Simulation summary

r²SCAN+U gives CuMgP2O7 (space group C2, monoclinic) a mean Bader charge on copper atoms of 1.35 e, a mean Bader charge on magnesium atoms of 1.78 e, a mean Bader charge on phosphorus atoms of 3.90 e and a mean Bader charge on oxygen atoms of -1.56 e.
r2SCAN meta-GGA predicts that Sr3ScRu2O9 (space group P-3m1, trigonal) has a mean Bader charge on strontium atoms of 1.64 e, a mean Bader charge on scandium atoms of 2.06 e, a mean Bader charge on ruthenium atoms of 2.00 e and a mean Bader charge on oxygen atoms of -1.22 e.
r²SCAN+rVV10 gives Sr6P3S (space group P21/c, monoclinic) a mean Bader charge on strontium atoms of 1.36 e, a mean Bader charge on phosphorus atoms of -2.17 e and a mean Bader charge on sulfur atoms of -1.65 e.
r²SCAN+rVV10 gives C6O3N6 (space group P63/m, hexagonal) a mean Bader charge on carbon atoms of 0.76 e, a mean Bader charge on oxygen atoms of -1.20 e and a mean Bader charge on nitrogen atoms of -0.16 e.
r²SCAN+U predicts that KPuSnF6 (space group P3, trigonal) has a mean Bader charge on potassium atoms of 0.89 e, a mean Bader charge on plutonium atoms of 2.36 e, a mean Bader charge on tin atoms of 1.63 e and a mean Bader charge on fluorine atoms of -0.81 e.
r²SCAN+rVV10 predicts that C15H12BrN3O (space group P-1, triclinic) has a mean Bader charge on carbon atoms of 0.13 e, a mean Bader charge on hydrogen atoms of 0.07 e, a mean Bader charge on oxygen atoms of -1.18 e, a mean Bader charge on nitrogen atoms of -0.53 e and a mean Bader charge on bromine atoms of -0.08 e.
r²SCAN+rVV10 predicts that Ba4PdP (space group C2/m, monoclinic) has a mean Bader charge on barium atoms of 0.87 e, a mean Bader charge on palladium atoms of -1.59 e and a mean Bader charge on phosphorus atoms of -1.90 e.
r2SCAN meta-GGA predicts that KIn(BF4)2 (space group P-3) has a mean Bader charge on potassium atoms of 0.93 e, a mean Bader charge on indium atoms of 0.98 e, a mean Bader charge on boron atoms of 2.52 e and a mean Bader charge on fluorine atoms of -0.87 e.
r2SCAN meta-GGA gives Ti3C2Bi (space group P63/mmc, hexagonal) a mean Bader charge on titanium atoms of 1.59 e, a mean Bader charge on carbon atoms of -2.01 e and a mean Bader charge on bismuth atoms of -0.75 e.
r²SCAN+U predicts that Li6CoOF6 (space group C2/m) has a mean Bader charge on lithium atoms of 0.91 e, a mean Bader charge on cobalt atoms of 1.37 e, a mean Bader charge on oxygen atoms of -1.41 e and a mean Bader charge on fluorine atoms of -0.91 e.
r2SCAN meta-GGA gives CuZn2 (space group Cmcm, orthorhombic) a mean Bader charge on copper atoms of -0.18 e and a mean Bader charge on zinc atoms of 0.09 e.
r2SCAN meta-GGA gives BaPt4Zn6 (space group P-6m2, hexagonal) a mean Bader charge on barium atoms of 1.29 e, a mean Bader charge on platinum atoms of -1.03 e and a mean Bader charge on zinc atoms of 0.48 e.
r2SCAN meta-GGA predicts that TiTa2Pt (space group Ama2, orthorhombic) has a mean Bader charge on titanium atoms of 1.22 e, a mean Bader charge on tantalum atoms of 0.57 e and a mean Bader charge on platinum atoms of -2.35 e.
r2SCAN meta-GGA gives Cu3AuS2 (space group R-3m) a mean Bader charge on copper atoms of 0.44 e, a mean Bader charge on gold atoms of 0.06 e and a mean Bader charge on sulfur atoms of -0.69 e.
r2SCAN meta-GGA predicts that Tl2SrCr2O8 (space group R-3m) has a mean Bader charge on thallium atoms of 0.87 e, a mean Bader charge on strontium atoms of 1.71 e, a mean Bader charge on chromium atoms of 2.17 e and a mean Bader charge on oxygen atoms of -0.97 e.
r2SCAN meta-GGA predicts that Pd7ZnSb2Te2 (space group I4/mmm, tetragonal) has a mean Bader charge on palladium atoms of -0.25 e, a mean Bader charge on zinc atoms of 0.54 e, a mean Bader charge on antimony atoms of 0.55 e and a mean Bader charge on tellurium atoms of 0.07 e.
r²SCAN+rVV10 gives Cs2YAgAt6 (space group Fm-3m, cubic) a mean Bader charge on cesium atoms of 0.85 e, a mean Bader charge on yttrium atoms of 1.87 e, a mean Bader charge on silver atoms of 0.35 e and a mean Bader charge on astatine atoms of -0.65 e.
r2SCAN meta-GGA predicts that BaNiIrP2 (space group I-4m2, tetragonal) has a mean Bader charge on barium atoms of 1.31 e, a mean Bader charge on nickel atoms of 0.21 e, a mean Bader charge on iridium atoms of -0.49 e and a mean Bader charge on phosphorus atoms of -0.51 e.
r²SCAN+rVV10 predicts that LiPd2S3 (space group R-3m, rhombohedral) has a mean Bader charge on lithium atoms of 0.91 e, a mean Bader charge on palladium atoms of 0.33 e and a mean Bader charge on sulfur atoms of -0.53 e.
r2SCAN meta-GGA predicts that ZnSc5Se4 (space group I4/m) has a mean Bader charge on zinc atoms of -1.86 e, a mean Bader charge on scandium atoms of 1.57 e and a mean Bader charge on selenium atoms of -1.50 e.
r2SCAN meta-GGA gives BaThF6 (space group P-1, triclinic) a mean Bader charge on barium atoms of 1.76 e, a mean Bader charge on thorium atoms of 3.04 e and a mean Bader charge on fluorine atoms of -0.80 e.
r²SCAN+rVV10 predicts that C22H10Cl6 (space group P-1, triclinic) has a mean Bader charge on carbon atoms of 0.02 e, a mean Bader charge on hydrogen atoms of 0.05 e and a mean Bader charge on chlorine atoms of -0.18 e.
r2SCAN meta-GGA predicts that Ta3NbFe2 (space group P4/mmm, tetragonal) has a mean Bader charge on tantalum atoms of 0.49 e, a mean Bader charge on niobium atoms of 0.13 e and a mean Bader charge on iron atoms of -0.79 e.
r2SCAN meta-GGA gives FrTaN2 (space group I-42d, tetragonal) a mean Bader charge on francium atoms of 0.81 e, a mean Bader charge on tantalum atoms of 2.49 e and a mean Bader charge on nitrogen atoms of -1.65 e.
r2SCAN meta-GGA predicts that NbFeSi (space group P21/m, monoclinic) has a mean Bader charge on niobium atoms of 1.06 e, a mean Bader charge on iron atoms of -0.12 e and a mean Bader charge on silicon atoms of -0.93 e.
r2SCAN meta-GGA gives GdNiSb (space group F-43m, cubic) a mean Bader charge on gadolinium atoms of 1.48 e, a mean Bader charge on nickel atoms of -0.65 e and a mean Bader charge on antimony atoms of -0.82 e.
r²SCAN+rVV10 gives Sr2Pd2Bi (space group Immm) a mean Bader charge on strontium atoms of 1.35 e, a mean Bader charge on palladium atoms of -0.96 e and a mean Bader charge on bismuth atoms of -0.78 e.
r2SCAN meta-GGA predicts that Sr2IrZn2 (space group C2/m, monoclinic) has a mean Bader charge on strontium atoms of 1.29 e, a mean Bader charge on iridium atoms of -1.68 e and a mean Bader charge on zinc atoms of -0.45 e.
r²SCAN+rVV10 predicts that Tl9InTe6 (space group I4/m, tetragonal) has a mean Bader charge on thallium atoms of 0.39 e, a mean Bader charge on indium atoms of 0.83 e and a mean Bader charge on tellurium atoms of -0.73 e.
r2SCAN meta-GGA gives Y5Sn3P (space group P63/mcm, hexagonal) a mean Bader charge on yttrium atoms of 1.61 e, a mean Bader charge on tin atoms of -2.05 e and a mean Bader charge on phosphorus atoms of -1.89 e.
r2SCAN meta-GGA predicts that SrMg3GeN4 (space group Cm) has a mean Bader charge on strontium atoms of 1.49 e, a mean Bader charge on magnesium atoms of 1.68 e, a mean Bader charge on germanium atoms of 1.88 e and a mean Bader charge on nitrogen atoms of -2.10 e.
r2SCAN meta-GGA gives CuGaHfSe3 (space group Cmcm, orthorhombic) a mean Bader charge on copper atoms of 0.32 e, a mean Bader charge on gallium atoms of 0.63 e, a mean Bader charge on hafnium atoms of 2.06 e and a mean Bader charge on selenium atoms of -1.00 e.